Computed values

When RuPt3GeSi3 in No. 146 is calculated with GGA-PBEsol, the volume per atom is 14 Å^3/atom.
When TiSn2S6 in No. 148 is calculated with HSE06+D3(BJ), the volume per atom is 21 Å^3/atom.
When NbPt2Al3 in P4/mmm is calculated with HSE06, the volume per atom is 15 Å^3/atom.
We ran rVV10 on La2SnBr2 in No. 166 ((0001) plane strained biaxially by +1%) and found that its volume per atom is 36 Å^3/atom.